First-principles data

Calculations on gaseous TiCpCl2 (name: dichloro(cyclopentadienyl)titanium) with CCSD(T)//ωB97X-D3(BJ) (remark: not checked against measurements) yield a vertical ionization energy of 7.73 eV, an AIE of 7.63 eV, an electron affinity at the fixed neutral geometry of 1.03 eV, an EA (adiabatic) of 1.33 eV and a vertical detachment energy (VDE) of the anion of 1.65 eV.
Calculations on the band of the Si-H stretch of SiH bonded to three C (mixed with the Si-H stretch of SiH3 bonded to C; the lower in wavenumber of 2 such; 2 modes per cell) at the reacting site after the step SiH4(g) → SiH3* + H* (at two bonded surface atoms (bare Si and bare C)) on 4H-SiC(11-20) surface with all other sites capped by H (1.1 nm² cell) with rev-vdW-DF2 (remark: not checked against measurements; the product may have lower forms) yield an IR intensity per cell with the field normal to the surface of 5.4 km/mol.
Calculations on a Cl atom (bonded to Al; accepting 2 H bonds from N) of intact adsorbed AlMe2Cl on amorphous Si3N4 slab terminated by NH2 (4.3 nm⁻²) and NH (4.3 nm⁻²) (coverage 0.86 per nm²) with r2SCAN+rVV10 (remark: one small patch, and a learned potential made the glass; the surface is metastable, as it has a lower form) yield a Cl-Al bond distance of 2.22 Å, a length of the shortest hydrogen bond accepted from N (H to acceptor) of 2.34 Å and a height h above the top non-H atom of the adsorbate-free slab of 0.8 Å.
Calculations on an O atom (bonded to 2 Si of the surface; accepting an H bond from O) of reacted H2O2 (split into O (on Si), OH (on Si) and H2O (with OH from the slab, with no bond to the surface)) on Si0.5Ge0.5(100) surface with OH bound to the Si atom and H to the Ge atom of each dimer, on alternating sides of the row (coverage 0.82 per nm²) with PBEsol ΔSCF on r2SCAN+rVV10 geometries (remark: one random arrangement of the alloy; other products may be lower) yield an O 1s core ionization energy (relative to the vacuum level of the surface with no adsorbate, calibrated using one experimental peak) of 535.88 eV.
With rev-vdW-DF2, we obtain for Ti(NH2)F3 adsorbed on TiN(100) exposing both N and Ti atoms a Bader charge on the adsorbate (net) of -0.78 e, a work function shift on adsorption at 1 adsorbate per 1.07 nm² of 0.33 eV and an upper end of the adsorbate's harmonic vibrational spectrum of 3468 cm^-1.
With ωB97M-V/SMD//B3LYP-D4, we obtain for the attack of HF2⁻(aq) that breaks the Al–O bond of Al(OH)2(H2O)-OSi(OH)3 (a cluster representing aluminum silicate) (3 further explicit waters, etchant at 1 mol/L, a path on which the metal first binds the new group) (remark: this method missed its lab check; includes the metal's uptake of water; the metal may hold too few waters; forms with a further bridge, which can be much lower, were left out) a Gibbs free energy at 25 °C of the 3rd intermediate (bond uncleaved, newly coordinated non-aqua ligand on the metal) minus that of the isolated reactants of -46.1 kJ mol⁻¹ and a relative Gibbs energy of the post-reaction complex (25 °C, separated reactants as zero) of -64.7 kJ mol⁻¹.
Calculations on a Ge dangling bond (backed by three Ge) near the interface of GeO2 on Ge(001) (model 2) (2.3 Å into the Ge from interface 1) with HSE06 (remark: one site in one model) yield a net spin moment, q = -1 of 0.00 μ_B, a shortest interatomic distance from the Ge atom to a bonded neighbor, Ge, charge state -1 of 2.459 Å and an IAO charge on the germanium atom (q = -1) of -0.16 e.
With scalar-relativistic Hartree-Fock, we obtain for a neutral Sb atom interacting with a neutral Pt atom in vacuum (lowest electronic state found, head-on collision, by centre-of-mass energy) (remark: not checked against measurements; lacks spin-orbit coupling, which matters here) a minimum approach distance at an energy of 1 eV of 2.107 Å, a minimum approach distance at an energy of 3 eV of 1.984 Å, a minimum approach distance at an energy of 10 eV of 1.771 Å, a minimum approach distance at an energy of 30 eV of 1.546 Å and a minimum approach distance at an energy of 100 eV of 1.274 Å.
With PBEsol, we obtain for the (10-14)[1-210] symmetric tilt grain boundary in hcp Re (remark: not checked against measurements) a work of separation per unit area of 5.82 J m-2.
Calculations on thermal ALD of Ir on Ir(111) from IrH(CO)4, then NH3 (doses: 10 Pa for 2 s then 100 Pa for 10 s, with 5 s purges) with a mean-field microkinetic model on r2SCAN+rVV10//rev-vdW-DF2 (worse than guessing on published processes) (remark: this model missed its lab check; the model has no sink for the precursor's carbon, so any that stays limits growth; unlimited, CVD-like growth from an endless supply of gas) yield a net GPC (Ir, 200 °C) of 310 atoms/nm², a net GPC (Ir, 300 °C) of 34000 atoms/nm² and a net GPC (Ir, 400 °C) of 120000 atoms/nm².
Calculations on the gas-phase dissociative electron attachment e⁻ + IrMeF3 → IrMeF2⁻ + F with B2GP-PLYP-D3(BJ)//ωB97X-D3(BJ) (remark: not checked against measurements; a ground state's spin is unsure) yield a thermodynamic threshold (T = 0 K) of 0.41 eV.
With LC-ωPBE-D3(BJ)/SMD//B3LYP-D4, we obtain for aqueous Si-N bond scission in Si(NH2)2(OH)-N(SiH3)2 (a cluster representing silicon nitride) by HF in the presence of H3O⁺ (3 further explicit waters, etchant at 1 mol/L, its parts already together, associative path) (remark: this method missed its lab check; in ωB97M-V/SMD it lies below a neighboring minimum, so is no barrier from that side) a ΔG_TS4 relative to the sum of the isolated reactants (H transfer, T = 25 °C) of -93.2 kJ mol⁻¹.